Formula  Symmetry  Functional  Theoretical band gap [eV]
CoSc₂P  P2₁/m, #11  r2SCAN  0.00
C₂₂H₃₄CoN₂O₂₀Zn  P1̄, #2  HSE06  4.28
CsCa(N₃)₃·H₂O  P1̄, #2  HSE06  5.41
Be₂RbAsH₂  Cmcm, #63  HSE06  3.09